First-principles data

hydroxylated α-cristobalite SiO₂(101) (single silanols, 4.9 OH/nm²), C atom (in C9H17N2O3Ti; bonded to H, O and 2 C; one of 2 alike) of the adsorbed product of the step O-Ti(C5H5)(NMe2)2* + O3 → O-Ti(NMe2)2(C5H5O3)* (earlier: TiCp(NMe2)3 binds at O-H and loses NMe2 as HNMe2), coverage = 0.61/nm2 by r2SCAN ΔSCF on r2SCAN+rVV10 geometries (remark: its lab check passed, but had no case like this; the product may have lower forms) -> EB(C 1s) (adsorbate-free surface E_vac = 0, calibrated to one experimental line) 291.96 eV
hydroxylated monoclinic HfO2(-111), with 2.3 terminal OH and 2.3 bridging OH per nm², C atom (in C8H19N2OW; bonded to N and 3 C; one of 2 alike) of the adsorbed product of the step O-W(NtBu)2(NMe2)* + H2O → O-W(NtBu)2(OH)* + HNMe2 (earlier: W(NtBu)2(NMe2)2 binds at O-H and loses NMe2 as HNMe2), coverage 0.76 per nm² by r2SCAN ΔSCF on r2SCAN+rVV10 geometries (remark: its lab check passed, but had no case like this; the product may have lower forms) -> EB(C 1s) (adsorbate-free surface E_vac = 0, calibrated to one experimental line) 290.96 eV